DFT results

Q: What does r²SCAN+rVV10 give for NaTlMgBr6 in P-31c?
A: The heat of formation is -1.21 eV per atom.

Q: What does r²SCAN+rVV10 give for PrNdH2I4 in P-6m2?
A: The conduction-band effective mass is 0.92 m0.

Q: What does r2SCAN give for CoNi5 in Cmmm?
A: The shortest Co–Ni distance is 2.45 Å and the dNN(Ni–Ni) is 2.45 Å.

Task: estimate the r²SCAN+U result for CaMnF5 in C2/c.
Answer: mean Mn spin magnetic moment including the spin polarization it induces 4 μB

Q: What does r2SCAN give for Ti9SnO20 in C2/m?
A: The hole effective mass along the b axis is 1.7 m0, the effective mass of holes in a direction inclined at 25° to [10−1] is 1.8 m0 and the effective mass of holes in a direction inclined at 9° to [101] is 2.5 m0.

Task: estimate the r2SCAN result for HfZrO4 in I4_1/a.
Answer: per-atom electron population of the occupied Hf(5d) states 1.6, VBM-referenced center of mass of the occupied Hf 5d partial DOS -3.17 eV, per-atom electron population of the occupied Zr(4d) states 1.7, VBM-referenced center of mass of the occupied Zr 4d partial DOS -3.12 eV, per-atom electron population of the occupied O(2p) states 4.9 and VBM-referenced center of mass of the occupied O 2p partial DOS -2.14 eV

Task: estimate the r²SCAN+rVV10 result for Ca2PbBr6 in C2/m.
Answer: hole effective mass along c 0.88 m0, hole effective mass along the b axis 2.1 m0 and hole effective mass along a* 27 m0

Q: What does r2SCAN give for Pt2Te in C2/m?
A: The orbital-resolved DOS at EF for Pt 5d (eV⁻¹ per Pt atom) is 0.32, the orbital-resolved DOS at EF for Te 5s (eV⁻¹ per Te atom) is 0.060 and the orbital-resolved DOS at EF for Te 5p (eV⁻¹ per Te atom) is 0.37.